Calculated properties

Compound & System & Functional & Remark & Result \\
\hline
Sb substituting for Si at the coincidence interface of Si-terminated CoSi2(111) with N-terminated WC-type TaN(0001) & one solute atom per 0.86 nm², matched at 7:12 surface cells, rotated by 10.9°, TaN strained by -2.2% and -2.2% & DFT-r2SCAN & not checked against measurements; an idealized interface, with no sites tried inside the TaN; a lower structure may exist; the clean interface may be only metastable; the conductor would break within itself first; the fracture surfaces are metastable & energy of segregation to the TaN free surface created by fracture, from a substitutional site in bulk CoSi$_{2}$ (negative if exothermic) -1.28 eV \\
Al substituting for Si at the coincidence interface of Si-terminated CoSi2(111) with Ru(0001) & one solute atom per 0.86 nm², matched at 7:13 surface cells, rotated by 5.2°, Ru strained by 2% and 2% & DFT-r2SCAN & not checked against measurements; an idealized interface, with no sites tried inside the Ru; the conductor would break within itself first & energy to move a solute from a substitutional site in bulk CoSi$_{2}$ to the CoSi$_{2}$ fracture surface (negative if bound) -0.05 eV \\
P substituting for Co at the coincidence interface of Si-terminated CoSi2(111) with Ti(0001) & one solute per 0.86 nm² of interface, lattice-matched at 7:12 surface cells with a 10.9° twist, mismatch strain of -2.2% and -2.2% taken up by Ti & DFT-r2SCAN & not checked against measurements; an idealized interface, with no sites tried inside the Ti; the partner has distorted; the fracture surfaces are metastable; the host has moments that may be an artifact; the interface was relaxed in a higher electronic state; the conductor would break within itself first & free-surface segregation energy from a substitutional site in bulk CoSi2 (negative if bound) (solute on the Ti fracture surface) -2.07 eV \\
S substituting for Si at the coincidence interface of Si-terminated CoSi2(111) with Si-terminated 3C-SiC(111) & one solute atom per 1.10 nm², matched at 9:13 surface cells, rotated by 13.9°, SiC strained by 1.5% and 1.5% & DFT-r2SCAN & not checked against measurements; an idealized interface, with no sites tried inside the SiC & energy to move a solute from a substitutional site in bulk CoSi$_{2}$ to the CoSi$_{2}$ fracture surface (negative if bound) -2.07 eV \\